Crystal & Symmetry & System & Theory & Remark & Result \\
\hline
HBr on α-quartz SiO$_{2}$(0001) with 9.7 geminal silanols per nm² & - & non-dissociative adsorption, θ = 0.70 nm⁻² & r2SCAN+rVV10 & this method missed its lab check & adsorption energy, defined as E(adsorbate/surface) − E(surface) − E(free adsorbate) -0.28 eV \\
bare Pt(111) slab & - & reaction HfI4 → HfI3* + I*, 1.07 nm² periodic slab model & r2SCAN+rVV10 & its electronic state is in doubt & d$_{TS}$(Hf–I) of the bond cleaved in the reaction 4.06 Å; lower bound on ν$_{imag}$ of the transition state 29 cm^-1; zero-point energy difference between the transition state and the separated reactants 0.01 eV \\
monoclinic hafnium oxide & - & oxygen divacancy ($\mathrm{V_{O}}$–$\mathrm{V_{O}}$), charge -1, spin 1/2, on the O site with 4 Hf at a mean 2.20 Å and the O site with 4 Hf at a mean 2.20 Å, about Ci symmetry, nucleus: O with 3 Hf at 2.03 to 2.11 Å, 3.6 Å from the atom with the most spin, mean of 2 alike & DD-PBE0 on HSE06 geometries & - & ¹⁷O Fermi contact term -5.24 MHz; A$_{dip}$(¹⁷O) (A∥ = A$_{iso}$ + 2A_dip) -1.88 MHz; C$_{Q}$(¹⁷O) 0.80 MHz; Voronoi atomic spin population ρ 0.033 electrons \\
AlCl3 on C-type (bixbyite) In2O3(111) after fluorination to 3.4 bridging F per square nanometre & - & non-dissociative adsorption, θ = 0.56 nm⁻² & rev-vdW-DF2//r2SCAN+rVV10 & not checked against measurements; a bond of the surface opens & E(adsorbate/surface) − E(surface) − ½E(Al$_{2}$Cl$_{6}$) -1.77 eV \\
the reaction TiNBr* → TiN* + Br* on N/Ti-terminated TiN(100) & - & - & optB88-vdW//rev-vdW-DF2 & this method puts whole depositions too far uphill & energy of reaction with all species adsorbed separately 1.01 eV \\
gaseous Os(OH)4⁻ & - & quartet, anion of: tetrahydroxoosmium & ωB97M-V//ωB97X-D3(BJ) & the doublet is spin-contaminated, so the true gap may differ much & ΔE$_{el}$(quartet → doublet) 0.52 eV \\
(010)-oriented freestanding β-Ga$_{2}$O$_{3}$ (C2/m) film 10 cation layers thick & - & hkl in the 12.2 × 3.0 × 5.8 Å cell setting, 10 H$_{2}$O/69 Å² adsorbed on each face & LDA on r2SCAN+rVV10 geometries & the same calculation in r2SCAN+rVV10 missed its lab check & specific surface energy (mean of both faces, relative to the crystal and free H2O at 0 K) -1.7 J/m^2; ΔE per adsorbed H$_{2}$O with respect to the clean film (negative when adsorption is favored) -1.441 eV \\
two-atom system of uncharged Cs and Au in free space & - & lowest-energy state found, with respect to the isolated atoms & scalar-relativistic MP2 & not checked against measurements & V(r = 0.45 Å) 6383.9 eV; V(r = 0.5 Å) 4630.1 eV; V(r = 0.6 Å) 2594.2 eV; V(r = 0.7 Å) 1503.6 eV; V(r = 0.9 Å) 572.0 eV; V(r = 1 Å) 360.5 eV \\
amorphous In-Ga-Zn oxide (In:Ga:Zn = 2:1:2) & - & O atom (bonded to 2 In, 1 Ga and 1 Zn; 3.77 Å from the defect) at interstitial H (charge +1; as a hydroxyl; nearest metals Ga at 2.3 Å, Ga at 2.3 Å, Zn at 2.7 Å, In at 2.8 Å and Zn at 3.0 Å) & HSE06 on r2SCAN geometries & such values missed their lab check; a learned potential made the glass; the sign means little, as η is near 1 & ¹⁷O quadrupolar coupling constant C_Q 2.35 MHz \\
the reaction Rh(EtCp)* + H* → Rh* + EtCpH* on Rh(211) & - & EtCpH: 1-ethylcyclopentadiene & rev-vdW-DF2 & this method puts whole depositions too far uphill & energy of reaction with all species adsorbed separately 0.42 eV \\
an SnS-type monolayer of GeS & - & at +4% biaxial strain, relaxed from a polar start & r2SCAN+rVV10 & not checked against measurements & absolute Γ-point VBM position (referenced to the vacuum above) -5.417 eV; CB edge position (0.73 of the way from the zone centre to Y) vs. top vacuum level -3.227 eV \\
magnesium oxide (MgO) & #225 & Ni at an interstitial site ($\mathrm{Ni_{i}}$) & r2SCAN with HSE06 band edges & a lower state may be missing; a further charge may be stable & lowest stable charge state 0.00 e \\
diamond cubic silicon & - & Ge-S pair ($\mathrm{Ge_{Si}}$–$\mathrm{S_{Si}}$), charge 0, atom: Ge with 3 Si at 2.35 to 2.37 Å and 1 S at 2.77 Å, part of the defect & r2SCAN ΔSCF & such values missed their lab check; one k-point can split like atoms by about 0.3 eV; less sure, as charge may have moved towards the hole & Ge 2p binding energy minus that of germanium substituting for silicon in charge state 0 -0.50 eV; core-hole screening contribution to the Ge 2p binding-energy shift with respect to substitutional Ge_Si with charge 0 -0.65 eV \\
Al–acac cleavage in Al(N(CH$_{3}$)$_{2}$)(acac)* forming Al(N(CH$_{3}$)$_{2}$)* and acac* on the Al/Ir-terminated (110) surface of IrAl & - & acac: acetylacetonate & rev-vdW-DF2 & this method missed its lab check; the saddle has no imaginary mode on a rigid slab; the surface itself rearranges; a much lower path may exist; DFT didn't follow the whole path & forward barrier E$_{a}$,fwd, referenced to the adsorbed reactant 1.64 eV \\
amorphous In-Ga-Zn oxide (In:Ga:Zn = 1:1:2) & - & Zn atom (bonded to 5 O; 3.93 Å from the defect) at an O vacancy (charge 0; the missing O was bonded to 2 In and 2 Zn; nearest metals Zn at 1.7 Å, In at 1.8 Å, In at 2.5 Å, Zn at 2.6 Å and Zn at 3.5 Å) & LAK on r2SCAN geometries & such values missed their lab check; a learned potential made the glass & ⁶⁷Zn quadrupolar coupling constant C_Q -20.9 MHz \\
amorphous In-Ga-Zn oxide (In:Ga:Zn = 1:3:2) & - & O atom (bonded to 2 Ga and 2 Zn at 1.89 to 2.16 Å), defect-free, quenched sample 2 & r2SCAN with semicore states & such values missed their lab check; a learned potential made the glass & ¹⁷O quadrupolar coupling constant C_Q 3.87 MHz \\
gas-phase reaction HfCp2Cl2 + Si(OH)(CH3)(OSiH3)2 → Hf(OSi(CH3)(OSiH3)2)CpCl2 + CpH & - & second reactant: a molecular model of a silanol beside a methyl; surface modeled: a low-k organosilicate & ωB97X-D3(BJ) & - & interatomic distance R(Hf-O) of the newly created bond in the first product 1.93 Å; Mayer bond order of the first product's new hafnium–oxygen bond 1.01; Hirshfeld partial charge on the Hf atom of the first product 0.64 e; d(H–C) of the new bond in the second product 1.11 Å; MBO of the newly formed H–C bond in product 2 0.92 \\
TaI$_{5}$ adsorbed on the Si-terminated TaSi$_{2}$(10$\bar{1}$2) surface & - & - & RPBE//rev-vdW-DF2 & the same calculation in rev-vdW-DF2 missed its lab check on binding energies; some starts fell apart, so it may be short-lived & G$_{ads}$ (harmonic), 10 Pa, 200 °C 0.65 eV; G$_{ads}$ (harmonic), 10 Pa, 300 °C 0.94 eV; G$_{ads}$ (harmonic), 10 Pa, 400 °C 1.23 eV \\
anatase TiO$_{2}$:Sn (2 Sn_Ti per 8 f.u.) & - & one special quasirandom structure, unstressed, C2/m, a ≤ b in the ideal anatase setting, single-domain constant-strain response at 0 K & GGA-PBEsol & the same calculation in r2SCAN+rVV10 missed its lab check & avg. static dielectric constant κ 43.1; zero-frequency relative permittivity along a 62.4; static dielectric tensor component ε$_{bb}$ 46.4; static permittivity parallel to the c axis 20.5 \\
4H-silicon carbide & - & Pd at the Si position ($\mathrm{Pd_{Si}}$), hexagonal Si site, spin moment 2 μB in charge state 0 and 3 μB in charge state -1 & HSE06 + one-dimensional multiphonon theory & other routes probably dominate; such values missed their lab check badly, and real capture can be far faster & σ$_{n}$ (direct multiphonon, 300 K, q = 0) 1.2e-22 cm²; σ$_{n}$ (direct multiphonon, 150 K, q = 0) 8.2e-23 cm²; σ$_{n}$ (direct multiphonon, 450 K, q = 0) 3.2e-22 cm²; direct multiphonon electron capture coefficient at 300 K for the defect in charge state 0 2.4e-15 cm³/s; activation energy of the electron capture cross-section near 300 K, charge state 0 0.04 eV \\
F-transfer step from adsorbed CFO to the W(110) surface, CFO* → CO* + F* & - & - & optB88-vdW//rev-vdW-DF2 & not checked against measurements & energy of reaction with all species adsorbed separately -1.26 eV \\
B adatom on free-standing monolayer h-BN & - & - & HSE & such values missed their lab check & (+/0) CTL above the VBM 1.98 eV; vacuum-referenced (+1/0) charge transition level -4.59 eV; acceptor ionization energy (0/-) 4.36 eV; vacuum-referenced (0/-1) charge transition level -2.21 eV \\
a free-standing (011) film of 8 cation layers cut from non-polar orthorhombic (Pbcn) ZrO2 & - & indexed on a 5.0 × 5.6 × 5.2 Å cell, bare & r2SCAN+rVV10 & not checked against measurements; the Pbcn crystal isn't quite a minimum; the film left that phase as it relaxed, and what it became depends on the search & effective CN in cation plane 1, numbered from the surface inward and averaged over both faces 4.7; effective CN in cation plane 2, numbered from the surface inward and averaged over both faces 5.6; effective CN in cation plane 3, numbered from the surface inward and averaged over both faces 6.3; effective CN in cation plane 4, numbered from the surface inward and averaged over both faces 6.1 \\
NH$_{2}$/NH-terminated amorphous Si$_{3}$N$_{4}$ (4.3 NH$_{2}$/nm², 4.3 NH/nm²) & - & reaction N-H* + Ru(PhEt)(Et-chd) → N-Ru(Et-chd)(PhEt·H)* (Ru(PhEt)(Et-chd) = (1-ethyl-1,4-cyclohexadiene)(ethylbenzene)ruthenium) at a full inhibitor layer of acetylacetone (enol) (bound by Hacac + NH2* → C5H7O2* + NH3; 3.4 per nm²), at a gas pressure of 10 Pa, in a 1.16 nm² simulation cell & transition-state theory on rev-vdW-DF2//r2SCAN+rVV10 & not checked against measurements; crowded by its periodic images; from a constrained structure, not a true saddle; its edge-sharing tetrahedra may be unusually reactive; one patch of a glass that a learned potential made; the slab has a lower form; with estimated vibrations & log10 of the forward rate constant from the adsorbed state (s⁻¹) at 250 °C -65.7 \\